LAK on r²SCAN geometries predicts that an O atom (bonded to 2 In and 2 Zn; 3.25 Å from the defect) at interstitial H (charge +1; as a hydroxyl; nearest metals Zn at 2.5 Å, In at 2.6 Å, Zn at 2.6 Å, In at 2.8 Å and In at 3.0 Å) in reduced-density amorphous InGaZnO₄ (ρ = 4.75 g cm⁻³) (remark: such values missed their lab check; a learned potential made the glass) has a C_Q(¹⁷O) of 2.98 MHz.